{"formula": "tetragonal Cu₄Ni₂Ca", "sg": "I4/mmm", "xc": "r2SCAN", "unit-cell edge length a [Å]": 6.220, "lattice constant c [Å]": 4.803}
{"formula": "tetragonal Ga₂InPtLa", "sg": "P4/nmm", "case": "(100) face, 8.8 Å thin film", "xc": "PBEsol", "WF [eV]": 4.1}